Simulation summary

P$_{2}$TeO$_{8}$ (Pnnm), relaxed from P21/c
functional: r²SCAN
remark: doubtful: it includes the strain energy of another functional's geometry
total-energy difference E − E_Pnnm: -0.08 meV/atom

PtGe$_{2}$ (platinum digermanide) (I4/mmm)
functional: vdW-DF-cx
remark: doubtful: it includes the strain energy of another functional's geometry
total-energy difference E − E_Pnnm: 351.1 meV/atom

Al$_{2}$SiO$_{5}$ (C2/c)
functional: rigid-ion Morse (force field)
total-energy difference E − E_Pnnm: -14.81 meV/atom

InS (Pnma)
functional: GGA-PBE
remark: doubtful: it includes the strain energy of another functional's geometry
total-energy difference E − E_Pnnm: 98.33 meV/atom

monoclinic CoSb2 (P21/c)
functional: r²SCAN
remark: doubtful: it includes the strain energy of another functional's geometry
total-energy difference E − E_Pnnm: -7.71 meV/atom